First-principles data

crystal; symmetry; theory; mean imaginary part of the interband dielectric function from 800 to 2500 nm
Y3Al3Sn2; Cmcm; DFT-r2SCAN; 36